When the reaction GeH3C4H9(g) → GeH2C4H9* + H* (dissociative adsorption) at the two atoms of one dimer (bare Si and bare Si) on clean Si(001)-(2×1) surface (2.36 nm² supercell) is calculated with rev-vdW-DF2//r2SCAN+rVV10 (remark: not checked against measurements), the adsorption energy before reaction (negative if bound) is -0.80 eV and the energy change on going from the separated reactants to the product is -2.49 eV.
We ran ωB97M-V//r2SCAN+rVV10 on the reaction Hf-O-H* + SiMe3(NMe2) → Hf-O-SiMe3* + HNMe2 (next cycle's ligand exchange; following O-H* + HfCl4 → O-HfCl3* + HCl and then O-HfCl3* + H2O → O-HfCl2(OH)* + HCl and then O-HfCl2(OH)* + H2O → O-HfCl(OH)2* + HCl and then O-HfCl(OH)2* + H2O → O-Hf(OH)3* + HCl; the grafted Hf is bonded to one O and one OH of the surface) on α-cristobalite SiO2(101) with 4.9 single Si-OH groups per nm² (1.63 nm² supercell) (remark: not checked against measurements) and found that its adsorption energy before reaction (negative if bound) is -1.05 eV, its reaction energy from separated reactants to separated products is -1.07 eV, its energy change from separated reactants to products still adsorbed on the surface is -1.37 eV and its desorption energy of the gas-phase product is 0.30 eV.